| formula | space group | system | theory | remark | result |
|---|---|---|---|---|---|
| reaction Al(C2H5)(Cp)* → Al(C2H5)* + (Cp)* on Al-terminated RuAl(100) | - | - | optB88-vdW//rev-vdW-DF2 | this method puts whole depositions too far uphill | energy of reaction with all species adsorbed separately 0.34 eV |
| a free-standing (110) film of 8 cation layers cut from polar orthorhombic (Pca21) ZrO2 | - | polar axis c, with 1 × (3 O replaced by 2 N) on each face per 37 Å² cell | r2SCAN+rVV10 | not checked against measurements | E_surf (mean of both faces, relative to the crystal and free NH3 and H2O at 0 K) 3.88 J/m²; relative energy (references: monoclinic P21/c bulk, free NH3 and free H2O, 0 K) 1159.3 meV per cation; energy of the parent bulk crystal relative to the bulk monoclinic (P21/c) phase 34.8 meV per cation; ΔE_rxn for the bare film reacting with NH3 to release H2O, per 3 O exchanged for 2 N (negative = exothermic) 4.624 eV; absolute difference in E_vac between the top and bottom surfaces 0.01 eV; ΔIP vs. bare film (bulk VBM reference, mean of both surfaces) -0.16 eV |
| monoclinic HfO2 | - | F interstitial complexed with C at the O position (F_i–C_O), charge 0, spin 1/2, on the O site with 3 Hf at a mean 2.08 Å, about C1 symmetry, nucleus: O with 3 Hf at 2.02 to 2.11 Å, 2.69 Å from the atom with the most spin | r2SCAN on HSE06 geometries | a lower, rearranged state exists | ¹⁷O quadrupolar coupling constant CQ 1.17 MHz; site spin magnetisation (Voronoi-cell integration) 0.018 electrons |
| amorphous In-Ga-Zn oxide (In:Ga:Zn = 4:2:3) | - | Ga atom (with a share of the trapped electrons; neighbours O at 1.89, 1.91 and 1.91 Å; nearest metal Zn at 2.71 Å; 1.69 Å from the defect) at an O vacancy (charge 0; the missing O was bonded to 1 In, 1 Ga and 2 Zn; nearest metals Ga at 1.7 Å, Zn at 1.9 Å, Zn at 2.0 Å, In at 2.9 Å and Ga at 3.2 Å) | DFT-r2SCAN | a learned potential made the glass | increase in s-electron count within the atomic sphere relative to the same atom without the defect 0.08 |
| clean Ru(0001) | - | ordered monolayer of the carboxylic acid C3H6O2 (R-COOH → RCOO* + ½ H2, R = ethyl), packing density 5.29 molecules/nm², 1 per supercell | rev-vdW-DF2 | - | mean number of adsorbate–substrate bonds 2 per molecule; average O–Ru bond length (molecule–surface) 2.10 angstrom |
| gaseous RhCp(CO) | - | name: carbonyl(cyclopentadienyl)rhodium | ωB97M-V//ωB97X-D3(BJ) | - | Rh 4d character of the excess-electron orbital in the relaxed anion 63 %; C 2p character of the excess-electron orbital in the relaxed anion 31 %; O 2p character of the excess-electron orbital in the relaxed anion 4 %; √⟨r²⟩ of the excess-electron orbital at the anion's equilibrium structure 1.8 angstrom |
| the gas-phase reaction BH2OCH(CH2N(CH3)2)(CH3) → BH2OCHCH2N(CH3)2 + CH3 | - | - | a collision-limit estimate on r2SCAN-D4//PBE0-D3(BJ) with Lindemann falloff | not checked against measurements | log10 of the upper-bound rate coefficient in s⁻¹ (300 °C, 100 Pa N2 buffer gas) -8.9 |
| a shorted capacitor of wurtzite AlN (0001) between VN(110) electrodes | - | 8 cation planes thick, rock-salt VN strained to fit the film, abrupt single-domain model, at the interface that the polarization points toward | r2SCAN+rVV10 | not checked against measurements; the electrode is strained by up to 7.3%; an electrode reconstructed | interfacial separation (outermost film cations to first electrode plane) 2.25 angstrom; rumpling of the electrode's first atomic plane 0.52 angstrom; σ_Bader (electrode half next to the interface) -5.27 e/nm²; avg. Bader charge, outermost film N -2.40 e; Δz_max of the film's N beyond its outermost cations -0.51 angstrom |
| gas-phase reaction HF → F + H | - | - | a collision-limit estimate on ωB97M(2)//PBE0-D3(BJ) with Lindemann falloff | not checked against measurements | log10 of the upper-bound rate coefficient in s⁻¹ (300 °C, 100 Pa N2 buffer gas) -43.7 |
| the reaction W(C2H4)* → W* + C2H4* on W(110) | - | - | rev-vdW-DF2 | - | W-C bond length in the transition state (breaking bond) 3.23 angstrom; ν_imag of the transition state (magnitude, slab frozen) 132 cm-1; q_Bader(ads) at the TS -0.84 e; zero-point vibrational energy correction to the forward reaction barrier 0.00 eV |
| Al dangling bond bonded to three N, close to the interface of Si3N4 on polar Al0.25Ga0.75N faces | - | Al0.25Ga0.75N side of interface 1 with Si3N4 (Al0.25Ga0.75N(0001), metal polarity), distance 0.7 Å | DFT-HSE06 | one site in one model | total spin magnetic moment (q = 0) 1 Bohr magnetons; closest-neighbor bond length of the Al atom, to N, charge state 0 1.916 angstrom; q_IAO(Al), charge state 0 0.74 e; largest local magnetic moment by Hirshfeld analysis, on Al, charge state 0 0.45 Bohr magnetons |
| Zr2P | Cmmm, no. 65 | - | r2SCAN+rVV10//rev-vdW-DF2 | not checked against measurements | enthalpy of formation at 298 K from solid Zr and black phosphorus (harmonic approximation) -1.220 eV/atom |
| w-AlN | - | Al vacancy complexed with Y at the Al position (VAl–YAl), ground-state configuration in each charge state | DD-r2SCAN | its two charges lie on unlike sites or axes; not checked against measurements | transition level ε(1-/2-) measured from the VBM 2.84 eV; pressure coefficient of ε(-1/-2) − EV -8 meV/GPa; rate of change with pressure of EC − ET for the (-1/-2) level 52 meV/GPa |
| gas-phase reaction GeF4(OH2) → GeF4 + H2O | - | - | a collision-limit estimate on CCSD(T)//PBE0-D3(BJ) | not checked against measurements; at the collision or kT/h limit | log10 of the upper-bound first-order rate constant (s⁻¹) in the high-pressure limit at 200 °C 13.0; log10 of the upper-bound first-order rate constant (s⁻¹) in the high-pressure limit at 300 °C 13.1 |
| low-density a-InGaZnO4 model with ρ = 5.53 g·cm⁻³ | - | O atom (bonded to 2 In, 1 Ga and 1 Zn; 3.60 Å from the defect) at interstitial H (charge +1; as a hydroxyl; nearest metals Zn at 2.3 Å, Zn at 2.4 Å, In at 2.5 Å, Ga at 2.7 Å and Ga at 3.4 Å) | HSE06 on r2SCAN geometries | such values missed their lab check; a learned potential made the glass; the sign means little, as η is near 1 | NQCC C_Q for ¹⁷O 2.74 MHz |
| the reaction CH3CH* → CH3C* + H* on Al-terminated Al3Ta(110) | - | - | rev-vdW-DF2 | not checked against measurements | energy of reaction with all species adsorbed separately 0.56 eV |
| O(2×1)/Mo(110) with threefold-hollow adsorption at θ_O = 0.5 | - | surface O atom (bonded to 3 Mo, and to Al of the adsorbate; 0.2 Å above the adsorbate-free surface's top heavy atom; one of 2 alike) beside reacted AlMe3 (split into C2H6Al (on O) and CH3 (on Mo)), surface concentration Γ = 0.89 nm⁻² | PBEsol ΔSCF on r2SCAN+rVV10 geometries | its lab check passed, but had no case like this; other products may be lower | O 1s core-level binding energy (CLBE, Fermi-level reference, aligned to one measured peak) 531.01 eV |
| clean GaSb(110) | - | surface Sb atom (bonded to 3 Ga; level with the surface's top heavy atom; one of 6 alike) | PBEsol ΔSCF on r2SCAN+rVV10 geometries | the substrate's Sb line converged slowly; less sure, as electrons probably drifted into a level that the hole pulls down | Sb 3d5/2 CLS relative to the substrate component -0.27 eV |
| W_Hf point defect close to the interface of amorphous HfO2 on amorphous InGa3Zn2O8 | - | 0.6 Å into the amorphous HfO2 from interface 2, at a site bonded to 6 O, Fermi level at the VBM of amorphous InGa3Zn2O8, against bcc W and hcp Hf | DFT-r2SCAN | one site in one model; not checked against measurements | formation energy (q = +2) 1.07 eV; formation energy (q = +1) 3.10 eV |
| gas-phase reaction CoH(PF3)4 → Co(PF3)4 + H | - | - | a collision-limit estimate on PBE0-D3(BJ) with Lindemann falloff | not checked against measurements | log10 of the upper-bound rate coefficient in s⁻¹ (300 °C, 100 Pa N2 buffer gas) -7.4 |
| EtNH2 adsorbed on amorphous SiO2 with 4.1 OH per nm² | - | molecular adsorption, coverage 0.69 nm⁻² | r2SCAN+rVV10 | this method missed its lab check; one small patch, and a learned potential made the glass; the surface is metastable, as it has a lower form | adsorption energy (negative if bound) -1.12 eV |
| (Sc, Nb) co-doped monoclinic Hf0.5Zr0.5O2 (P21/c) with 12.5% Sc and 12.5% Nb on the cation sites | - | fully relaxed, single Hf12Zr12Sc4Nb4O64 SQS | DFT-r2SCAN | not checked against measurements | theoretical band-gap energy (counting any defect levels) 3.28 eV |
| zinc-blende ZnS | F-43m | Ge on Zn's site, in its lowest form at each charge | DD-r2SCAN | not checked against measurements | transition level ε(1+/0) measured from the VBM 1.94 eV; pressure coefficient of ε(+1/0) − EV 26 meV/GPa; rate of change with pressure of EC − ET for the (+1/0) level 36 meV/GPa |
| ZrCl4 adsorbed on β-Si3N4(0001) with 6.0 OH and 6.0 NH per nm² | - | coverage 0.67 per nm², intact | r2SCAN+rVV10 | the surface is metastable, as it has a lower form; a bond of the surface opens | adsorption-induced deformation energy of the surface 1.96 eV; adsorbate deformation energy 1.70 eV; interaction energy between the distorted adsorbate and distorted surface -5.07 eV; nonlocal correlation contribution to the adsorption energy (dispersion) -0.42 eV; change in zero-point energy upon adsorption 0.02 eV; highest adsorbate harmonic frequency 424 cm-1 |
| molecular H2 interstitial defect in amorphous GaZnO (Ga/Zn = 1/2) | - | - | HSE06 (relaxed in HSE06) | a learned potential made the glass; not checked against measurements | SD across sites bordering voids of the minimum one-step dissociation barrier of H2 to M–H and OH (charge state 0) 0.20 eV; standard deviation across sites next to voids of the minimum single-jump diffusion barrier of H2 (q = 0) 0.32 eV |
| ScNiC2 | P4/nmm, no. 129 | - | r2SCAN + Boltzmann transport with electron-phonon scattering | this method missed its lab check on Hall coefficients for a constant mean free path; the phonons aren't converged | ordinary Hall coefficient R0 at 295 K in a weak field parallel to a (negative for electron-like carriers) -0.432 ×10⁻¹⁰ m³/C; ordinary part of the weak-field Hall coefficient at 295 K for H//c (RH < 0 if electron-like) -2.15 ×10⁻¹⁰ m³/C; direction-averaged initial slope dρ_H/dB of the ordinary Hall resistivity at 295 K (negative if electron-like) -1.00 ×10⁻¹⁰ m³/C; phonon-limited Hall mobility at 295 K from direction-averaged transport coefficients 3.1 cm² V⁻¹ s⁻¹ |
| reaction star-C4* → CCC* + C* on Al/Rh-terminated RhAl(110) | - | star-C4: three bare carbon atoms around a fourth | optB88-vdW//rev-vdW-DF2 | the same calculation in rev-vdW-DF2 missed its lab check | activation energy from the adsorbed reactant 0.88 eV |
| a-GaZnO (Ga:Zn = 5:1) | - | O atom (bonded to 2 Ga and 1 Zn; to 3 Ga and 1 Zn without the defect; 2.08 Å from the defect) at an O vacancy holding two H (charge +2; as one H on metal and a hydroxyl; the missing O was bonded to 3 Ga; nearest metals Ga at 1.8 Å, Ga at 1.9 Å, Ga at 2.2 Å, Ga at 3.4 Å and Ga at 3.7 Å) | DFT-r2SCAN | not checked against measurements; a learned potential made the glass; without the cell's charged background, about 0.2 eV higher per unit of positive charge; with the core hole its sign may differ | O 1s binding energy shift in the initial-state approximation, relative to the O mean in the pristine film 0.33 eV; O 1s binding energy shift in the initial-state approximation, relative to the same atom without the defect 0.43 eV |
| 4H-SiC | P63mc | F on C's site next to a vacancy of Si, 4H polytype, charge 0, spin 1/2, on the hexagonal site of C and the quasi-cubic site of Si, about C1 symmetry, nucleus: Si with 4 C at 1.83 to 1.90 Å, 1.83 Å from the atom with the most spin, the 2nd highest in isotropic coupling's size of 3 such | DFT-HSE06 | - | site spin magnetisation (Voronoi-cell integration) 0.004 electrons; net s-electron spin within the atom's projector augmented-wave sphere -0.003 electrons; local p-channel spin population (PAW-sphere projection) -0.008 electrons; atomic d spin population ρd (PAW sphere) 0.009 electrons |
| borophosphosilicate glass with three B and two P to 14 Si (modelled as Si28B6P4O75) | - | reaction Si-O + H2 → Si-H + H-O of one molecule with one Si-O bond, at one 1.62 Å bond picked as typical, with the attacked Si bonded to 4 O, and the leaving O to 2 Si at an angle of 136° to the bond | rev-vdW-DF2 on r2SCAN+rVV10 geometries | the same calculation in r2SCAN+rVV10 missed its lab check on reaction energies; the glass is a bond-switching model | net reaction energy E_rxn (reference: molecule in vacuum and empty glass matrix, negative values favorable) 1.17 eV |
| single gas-phase pair of neutral Rh and Tl atoms | - | lowest state found, E(AB) − E(A) − E(B) | scalar-relativistic LDA | not checked against measurements; lacks spin-orbit coupling, which matters here | E_int at R = 1.8 Å 4.928 eV; E_int at R = 2 Å -0.688 eV; E_int at R = 2.2 Å -2.799 eV; E_int at R = 2.4 Å -3.295 eV |
| Ta in place of one Mo atom 1.7 Å below the Si-terminated hexagonal MoSi2(10-11) surface | - | - | rev-vdW-DF2 | this method missed its lab check on pure metals | substitution energy of Ta for Mo relative to bulk Ta and bulk Mo -0.06 eV; seg. energy (ref. like site at depth 4.6 Å, negative favors this site) -0.13 eV |